First-principles data

Crystal & Space group & Method & Volume that the moments add [%] & Magnetic deformation [%] \\
\hline
Ti3VFe4Sb4 & P-43m & r²SCAN & 5.80 & 1.11 \\
La$_{2}$Be$_{2}$GeSi & P6$_{3}$mc, hexagonal & r²SCAN & -0.59 & 0.11 \\